[DFT-HSE06] AgRbO2(100) surface [C2/c], 13.1 Å thick layer: average nearest-neighbor distance ⟨dNN⟩ = 2.162 Å, geometric slab thickness excluding atomic radii = 11.34 Å, minimum interatomic distance = 1.971 Å